When Na3GdI6 [C2/m, monoclinic] is calculated with DFT-PBE, the magnetic moment per atom is 0.7 μB per atom. We ran DFT (r2SCAN) on LiBC2O6 [C2221, orthorhombic] and found that its cell volume per atom is 11 A^3/atom. We ran r2SCAN+U on Ca4Mn2RuO9 [P1, triclinic] and found that its calculated electronic band gap is 0.5 eV. We ran DFT (r2SCAN) on LaSc(BO3)2 [R-3, rhombohedral] (no spin) and found that its cell volume per atom is 12 A^3/atom. We ran DFT (r2SCAN) on Li2CdGeSe4 [I-42m] and found that its magnetic moment per atom is 0.0 μB per atom. We ran DFT-PBE on Ag2Ba9As2S7 [R-3m, rhombohedral] and found that its formation energy from the elements is -1.7 eV/atom. We ran DFT (r2SCAN) on Li2IrAuZn2 [P-3m1, trigonal] and found that its cell volume per atom is 14 A^3/atom. We ran DFT (r2SCAN) on TcC4N3 [R-3c, rhombohedral] and found that its cell volume per atom is 10 A^3/atom. We ran r2SCAN+U+rVV10 on Na2MnCl4 [Pbam, orthorhombic] (remark: the magnetic order is undecided) and found that its magnetic moment per atom is 0.0 μB per atom. When CeMnAsO [P4/nmm] is calculated with DFT (r2SCAN), the current spin polarization along the optimal direction is 0.0 %, the maximum altermagnetic splitting ΔE_max is 0.00 eV and the average altermagnetic (AM) splitting of opposite-spin bands is 0.000 eV. When Fe8Ge3O16 [Cm, monoclinic] is calculated with r2SCAN+U, the magnetic moment per atom is 0.0 μB per atom. We ran DFT (r2SCAN) on Sr2FeH6 [Fm-3m, cubic] and found that its H Bader charge is -0.56 e.